Computed values

Formula & Symmetry & System & Method & Remark & Surface energy γ [J m⁻²] \\
\hline
Zr4PtZn intermetallic & C2/m, monoclinic & (100)-oriented surface, thickness t = 10.7 Å & MACE-MPA-0 (machine-learned potential) & - & 1.90 \\
Mg3Zn2O5 (magnesium zinc oxide) & C2/m, monoclinic & (100)-oriented surface, thickness t = 17.3 Å & DFT-PBE & doubtful: it includes the strain energy of another functional's geometry & 2.51 \\
FeB-type TiSi & Pnma & (010) surface, 7.3 Å film & DFT (LDA) & doubtful: it includes the strain energy of another functional's geometry & 2.26 \\
Sc3In2N5 & I4/mmm & (110) surface, 6.8 Å film & vdW-DF-C09 & doubtful: it includes the strain energy of another functional's geometry & 1.36 \\
MoNi intermetallic & P4/nmm, tetragonal & (001)-oriented surface, thickness t = 10.9 Å & DFT-PBE & - & 3.51 \\
ScCdInO4 (scandium cadmium indium oxide) & R3m, rhombohedral & (11-20)-oriented surface, thickness t = 3.4 Å & DFT (r2SCAN) & - & 0.97 \\
GeSiO4(100) surface & Pmn21, orthorhombic & thickness t = 7.0 Å & DFT-PBE & doubtful: it includes the strain energy of another functional's geometry & 2.17 \\
Bi2O2S(101) surface & I4/mmm, tetragonal & thickness t = 3.6 Å & DFT-PBEsol & - & 0.39 \\
ZrTiGe2 (zirconium titanium germanide) & R-3m, rhombohedral & (11-20)-oriented surface, thickness t = 3.8 Å & PET-OMAD-S (machine-learned potential) & - & 1.82 \\
Cu2InAlO4 (copper indium aluminum oxide) & P-3m1, trigonal & (10-10)-oriented surface, thickness t = 5.3 Å & DFT (LDA) & doubtful: it includes the strain energy of another functional's geometry & 0.83 \\
rocksalt SnSe(001) surface & - & thickness t = 12.1 Å & DFT (r2SCAN) & doubtful: it includes the strain energy of another functional's geometry & 0.11 \\
TiAs2 (titanium arsenide) & Pnnm, orthorhombic & (010)-oriented surface, thickness t = 9.8 Å & PET-MAD-S 1.6 (machine-learned potential) & - & 0.91 \\